Computed values

Q: What does DFT-r2SCAN give for Cu2ZrP2 (P-3m1, no. 164)?
A: The Cu quadrupolar coupling constant CQ (absolute value) is 4.88 MHz, the maximum copper nuclear quadrupole resonance (NQR) frequency is 2.44 MHz, the principal component of the electric field gradient at the phosphorus site is 0.72 ×10²¹ V/m² and the asymmetry parameter η of the P EFG tensor is 0.00.

Task: estimate the DFT-r2SCAN result for Ag3NaO2 (Ibam, no. 72).
Answer: O quadrupolar coupling constant CQ (absolute value) 2.03 MHz and maximum oxygen nuclear quadrupole resonance (NQR) frequency 0.541 MHz

Task: estimate the DFT-r2SCAN result for GaWRh2 (P4/mmm, no. 123).
Answer: Ga quadrupolar coupling constant CQ (absolute value) 9.11 MHz and maximum gallium nuclear quadrupole resonance (NQR) frequency 4.55 MHz

Q: What does DFT-r2SCAN give for Cu3Sm3Sb4 (I-43d, no. 220)?
A: The Sb quadrupolar coupling constant CQ (absolute value) is 227 MHz and the maximum antimony nuclear quadrupole resonance (NQR) frequency is 68.2 MHz.

Task: estimate the DFT-r2SCAN result for SrBe2Si2O7 (Pmn21).
Answer: Be quadrupolar coupling constant CQ (absolute value) 0.277 MHz, maximum beryllium nuclear quadrupole resonance (NQR) frequency 0.142 MHz, principal component of the electric field gradient at the silicon site 2.37 ×10²¹ V/m² and asymmetry parameter η of the Si EFG tensor 0.64

Q: What does r2SCAN+U give for CoDy2BaO5 (Immm, no. 71)?
A: The Co quadrupolar coupling constant CQ (absolute value) is 133 MHz and the maximum cobalt nuclear quadrupole resonance (NQR) frequency is 28.5 MHz.

Q: What does r2SCAN+rVV10 give for C10H8Br2CuN2 (C2/c, no. 15)?
A: The Cu quadrupolar coupling constant CQ (absolute value) is 49.1 MHz, the maximum copper nuclear quadrupole resonance (NQR) frequency is 24.5 MHz, the principal component of the electric field gradient at the bromine site is 27.4 ×10²¹ V/m², the asymmetry parameter η of the Br EFG tensor is 0.35, the Br quadrupolar coupling constant CQ (absolute value) is 204 MHz and the maximum bromine nuclear quadrupole resonance (NQR) frequency is 104 MHz.

Task: estimate the DFT-r2SCAN result for GaMo2TiC2 (P6_3/mmc, no. 194).
Answer: Mo quadrupolar coupling constant CQ (absolute value) 1.01 MHz, maximum molybdenum nuclear quadrupole resonance (NQR) frequency 0.302 MHz, principal component of the electric field gradient at the gallium site -13.4 ×10²¹ V/m², asymmetry parameter η of the Ga EFG tensor 0.00, Ga quadrupolar coupling constant CQ (absolute value) 55.5 MHz and maximum gallium nuclear quadrupole resonance (NQR) frequency 27.8 MHz

Task: estimate the r2SCAN+rVV10 result for BiBa2SbTe5 (Cmc2_1, no. 36).
Answer: Sb quadrupolar coupling constant CQ (absolute value) 107 MHz and maximum antimony nuclear quadrupole resonance (NQR) frequency 28.4 MHz

Q: What does r2SCAN+rVV10 give for Sr4As2N (I4/mmm, no. 139)?
A: The N quadrupolar coupling constant CQ (absolute value) is 0.096 MHz and the maximum nitrogen nuclear quadrupole resonance (NQR) frequency is 0.072 MHz.

Q: What does r2SCAN+U give for NaRuMo2O8 (C2/m)?
A: The Ru quadrupolar coupling constant CQ (absolute value) is 213 MHz, the maximum ruthenium nuclear quadrupole resonance (NQR) frequency is 63.8 MHz, the principal component of the electric field gradient at the molybdenum site is 4.01 ×10²¹ V/m², the asymmetry parameter η of the Mo EFG tensor is 0.47, the Mo quadrupolar coupling constant CQ (absolute value) is 2.14 MHz and the maximum molybdenum nuclear quadrupole resonance (NQR) frequency is 0.616 MHz.

Q: What does DFT-r2SCAN give for BaZnZr2N4 (Cmcm)?
A: The Zn quadrupolar coupling constant CQ (absolute value) is 12.8 MHz, the maximum zinc nuclear quadrupole resonance (NQR) frequency is 3.42 MHz, the principal component of the electric field gradient at the zirconium site is 3.77 ×10²¹ V/m², the asymmetry parameter η of the Zr EFG tensor is 0.59, the Zr quadrupolar coupling constant CQ (absolute value) is 16.1 MHz and the maximum zirconium nuclear quadrupole resonance (NQR) frequency is 4.55 MHz.

Q: What does DFT-r2SCAN give for Ir2Nb2La (I4/mmm, no. 139)?
A: The Nb quadrupolar coupling constant CQ (absolute value) is 61.3 MHz and the maximum niobium nuclear quadrupole resonance (NQR) frequency is 10.2 MHz.

Q: What does DFT-r2SCAN give for SrLi2SiS4 (I-42m, no. 121)?
A: The Sr quadrupolar coupling constant CQ (absolute value) is 7.85 MHz, the maximum strontium nuclear quadrupole resonance (NQR) frequency is 1.31 MHz, the principal component of the electric field gradient at the silicon site is 0.27 ×10²¹ V/m², the asymmetry parameter η of the Si EFG tensor is 0.00, the principal component of the electric field gradient at the sulfur site is 10.4 ×10²¹ V/m² and the asymmetry parameter η of the S EFG tensor is 0.14.

Q: What does r2SCAN+rVV10 give for BiLa3NTe (P2_1/m, no. 11)?
A: The N quadrupolar coupling constant CQ (absolute value) is 0.550 MHz, the maximum nitrogen nuclear quadrupole resonance (NQR) frequency is 0.465 MHz, the principal component of the electric field gradient at the tellurium site is -3.35 ×10²¹ V/m² and the asymmetry parameter η of the Te EFG tensor is 0.43.

Q: What does r2SCAN+rVV10 give for Sc2Ba2Sb2As (I4/mmm, no. 139)?
A: The Sc quadrupolar coupling constant CQ (absolute value) is 43.0 MHz, the maximum scandium nuclear quadrupole resonance (NQR) frequency is 9.15 MHz, the principal component of the electric field gradient at the antimony site is -2.36 ×10²¹ V/m², the asymmetry parameter η of the Sb EFG tensor is 0.00, the Sb quadrupolar coupling constant CQ (absolute value) is 30.9 MHz and the maximum antimony nuclear quadrupole resonance (NQR) frequency is 9.28 MHz.